| compound | symmetry | case | functional | remark | result |
|---|---|---|---|---|---|
| ordered Cd0.5Hg0.5Te | P3m1 | S_Te (site 4 of 6), 1/24 substitution | BLYP | doubtful: it includes the strain energy of another functional's geometry | substitutional energy 0.12 eV |
| MgGaAs | C2 | (100)-oriented surface, film thickness 14.8 Å | GGA-PBEsol | doubtful: the gap is so narrow that the bands may be crossed or inverted | theoretical electronic band gap 0.09 eV |